Computed values

When InBBi2 (R3m) is calculated with DFT-PBEsol (remark: doubtful), the DOS near E_F (about ±0.2 eV) is 0.502 states/eV per atom.
When Au3Sn2Sb2 (Cm) is calculated with LAK, the DOS near E_F (about ±0.2 eV) is 0.368 states/eV per atom.